Calculated properties

Calculations on Si-site Cr impurity at the Lomer edge dislocation with C core in cubic silicon carbide (F-43m, No. 216) (Burgers vector 1/2⟨110⟩, line along ⟨110⟩, glide plane (001), core structure: 5/7 ring, one defect per 12.3 Å of line) with r2SCAN (remark: this method missed its lab check in Si; the crystal between the cell's cores is strongly sheared) yield a binding energy to the dislocation in charge state 0 (positive = attractive) of 0.69 eV.